According to DFT (r2SCAN), Sr2YbMgSi2O8 (P21/c) has a D_calc of 5.30 g cm⁻³ and a cohesive energy (E_coh) of 6.04 eV per atom. According to r2SCAN, for the best-conducting or the mean polarisation, Y8AuP3S4 (R-3m) (remark: above a zero of ε1 at 1.86 eV that is too damped to count) has an energy ħω_pl of the lowest plasma resonance (highest-conductivity or mean polarisation) of 16.64 eV. According to hybrid DFT (HSE06), La3In5O12 (Ia-3d) has a formation energy of -2.3 eV per atom. According to DFT (r2SCAN), Mg2ZrSnO6 (R3) has a B_0 of 157 GPa. At the r2SCAN+rVV10 level, the Sr2PH (0 0 1) surface (P2_1/c) shows a surface energy σ of 0.8 J/m2. At the r2SCAN+rVV10 level, La2TeBr2 (R-3m) shows a volume per atom of 34 Å³/atom. According to r2SCAN+rVV10, W2Se3S (P3m1) has a D_calc of 8.82 g cm⁻³, a ΔE vs. competing phases of 8 meV per atom and a cohesive energy (E_coh) of 5.34 eV per atom. According to hybrid DFT (HSE06), olivine-type Mg2GeS4 has a calculated direct band gap of 3.61 eV.